{"compound": "BaSrLaFeO6", "space_group": "F-43m", "method": "DFT-HSE06", "remark": "not the ground state; doubtful: the cell and its end members may not have kept one structure", "energy of mixing from Ba2LaFeO6 and Sr2LaFeO6 in the Fm-3m structure [meV/atom]": 2.508}
{"compound": "Hf2CuGa2", "space_group": "P4/mbm, #127", "method": "DFT-PBEsol", "remark": "without LO-TO splitting", "highest zone-center phonon frequency [cm⁻¹]": 256}
{"compound": "Nb3TiC2Ge2", "space_group": "P3m1, #156", "method": "DFT-r2SCAN", "density of states within about 0.4 eV of the Fermi level [states/eV per atom]": 0.446}
{"compound": "SiO2", "space_group": "C2/m, #12", "system": "Al dopant on a Si site (AlSi) (site 2 of 3), 1 in 12", "method": "MACE-MPA-0 (machine-learned potential)", "substitution energy [eV]": 1.15}
{"compound": "Ti4MnSe8", "space_group": "R-3m", "system": "Sn substituting for Ti (site 2 of 2), 1 in 16", "method": "DFT-r2SCAN", "remark": "doubtful", "density of states within about 0.4 eV of the Fermi level [states/eV per atom]": 0.423, "spin polarisation near the Fermi level [%]": 28.28, "net spin moment of the cell [μB]": 25.57}
{"compound": "(110) ordered CoIn0.2Al0.8 surface", "space_group": "P4/mmm, #123", "system": "8.0 Å film", "method": "DFT-HSE06", "density of states within about 0.2 eV of the Fermi level [states/eV per atom]": 0.335}
{"compound": "(010) monoclinic Pt3Si surface", "system": "3.9 Å film", "method": "DFT-HSE06", "work function [eV]": 5.12}
{"compound": "Fe2B", "space_group": "I4/mcm, #140", "system": "Pt dopant on a Fe site (PtFe), 1 in 16", "method": "MACE-MPA-0 (machine-learned potential)", "substitution energy [eV]": 0.59}
{"compound": "La2RhSi3", "space_group": "P6/mmm, #191", "method": "DFT-PBEsol", "density of states within about 0.4 eV of the Fermi level [states/eV per atom]": 0.463}
{"compound": "NpOs2Si2", "space_group": "I4/mmm", "method": "DFT-r2SCAN", "net magnetic moment [μB per atom]": 0.73}
{"compound": "(110) YPtPdIn surface", "space_group": "F-43m, #216", "system": "11.8 Å film", "method": "r2SCAN+SOC", "work function [eV]": 3.63}
{"compound": "Ir2Co2PtAl5", "space_group": "C2/m, #12", "method": "DFT-r2SCAN", "lattice constant a [Å]": 13.19, "lattice constant b [Å]": 4.051, "lattice constant c [Å]": 5.142}
{"compound": "CdZnO2", "space_group": "Cmc21", "system": "(010) surface, 12.6 Å film", "method": "DFT-PBEsol", "ionization potential [eV]": 5.52}
{"compound": "La3Rh2In2Ga", "space_group": "Amm2, #38", "method": "SevenNet-0 (machine-learned potential)", "bulk modulus [GPa]": 63}
{"compound": "MoW2FeS4", "space_group": "P-1, #2", "method": "DFT-HSE06", "remark": "doubtful: it includes the strain energy of another functional's geometry", "formation energy [eV per atom]": -0.60}
{"compound": "(100) Mg2MnSe3 surface", "space_group": "Imm2, #44", "system": "8.4 Å film", "method": "PBEsol+DMFT", "remark": "not the ground state", "largest lasting moment of a d shell in the paramagnet [μB]": 4.832, "largest instantaneous moment of a d shell [μB]": 4.849}